First-principles data

| Compound | Space group | Case | Method | Remark | Result |
|---|---|---|---|---|---|
| InGaZnO4 | P2/m | W on In's site next to interstitial O, with its cations ordered, on the In site with 6 O neighbours at a mean 2.19 Å, net spin 0 μB at charge +3 and 1 μB at charge +2, in a metastable form at charge +2 | hybrid DFT (HSE06) | one charge is never the lowest (negative U) | offset ΔQ of the potential energy curve minima for charge states +3 and +2 4.05 amu^½ Å; largest single-atom relaxation between charge states +3 and +2 0.34 angstrom |
| cubic scandium oxide | - | O vacancy neighboring a N-for-O substitution, ground-state structure at each charge state q | hybrid DFT (HSE06) | not checked against measurements | lowest of the three principal elastic dipole components, charge -1, Fermi level pinned to the VBM (positive = lattice dilation) 2.9 eV; intermediate principal value of the elastic dipole tensor (positive = expansive) for charge state -1, Fermi level at the VBM 3.3 eV; P_1 in the -1 charge state for E_F = E_v (elastic dipole principal values ordered P_1 ≥ P_2 ≥ P_3, positive for dilatation of the crystal) 5.0 eV |
| non-crystalline Ga-Zn oxide of metal composition Ga:Zn = 5:1 | - | Ga atom (bonded to 4 O at 1.83 to 1.85 Å) (the higher in coupling of 2 such), quenched structure 6, no defects | r2SCAN with semicore states | such values missed their lab check; a learned potential made the glass; the sign means little, as η is near 1 | ⁷¹Ga quadrupolar coupling constant C_Q -16.2 MHz |
| H-terminated Si(110) (one H per top-layer Si atom) | - | O atom (bonded to Ru, and to Si of the surface; one of 2 alike) of intact adsorbed RuO4, adsorbate coverage of 0.80 per nm² | r2SCAN on r2SCAN+rVV10 geometries | at best metastable, as a reacted form is lower; a bond of the surface opens | net Bader charge of the oxygen atom in the ground state -1.14 e; max–min spread in initial-state O 1s chemical shifts among like atoms 0.18 eV |
| tetragonal rutile tin dioxide | - | La-for-Sn substitution, q = -1, n_def = 1 × 10²⁰ cm⁻³, no scattering by free carriers | r2SCAN + T-matrix and Boltzmann transport | this method missed its lab check on dopants that give free carriers; the defect's scattering is probably a little low | avg. phonon-defect relaxation rate 1/τ_def (f = 1.5 THz) 7.0 ns⁻¹; avg. phonon-defect relaxation rate 1/τ_def (f = 2 THz) 23 ns⁻¹; avg. phonon-defect relaxation rate 1/τ_def (f = 3 THz) 90 ns⁻¹; avg. phonon-defect relaxation rate 1/τ_def (f = 4 THz) 87 ns⁻¹; avg. phonon-defect relaxation rate 1/τ_def (f = 6 THz) 130 ns⁻¹; avg. phonon-defect relaxation rate 1/τ_def (f = 8 THz) 110 ns⁻¹ |
| beta-Ga2O3 | C2/m | C on O's site, charge -1, spin 1/2, on the O site with 3 Ga at a mean 1.87 Å, about Cs symmetry, nucleus: O with 3 Ga at 1.84 to 1.96 Å, 2.99 Å from the atom with the most spin | hybrid DFT (HSE06) | - | ¹⁷O isotropic hyperfine coupling constant -14.0 MHz; A_dip(¹⁷O) (A∥ = A_iso + 2A_dip) -4.25 MHz; ¹⁷O NQCC 6.71 MHz; quadrupolar asymmetry parameter η_Q 0.05; spin-up minus spin-down electron count in the atom's Voronoi cell 0.031 electrons; net s-electron spin within the atom's projector augmented-wave sphere 0.002 electrons |
| NO on CH₂CHCHCH₂/Mo(110) at a precoverage of 1.8 CH₂CHCHCH₂/nm² | - | periodic surface cell of 1.12 square nanometres | RPBE//rev-vdW-DF2 | the same calculation in rev-vdW-DF2 missed its lab check on clean surfaces; the layer rearranges into a lower form than its reference | E_ads (negative if bound) -3.04 eV; adsorption energy relative to that on the clean surface (positive = destabilized) -0.07 eV |
| aluminum antimonide | F4̄3m | Li-for-Al substitution | DD-RSH-CAM | a further charge may be stable | highest stable charge q 0.00 e; lowest thermodynamically stable charge state -2 e |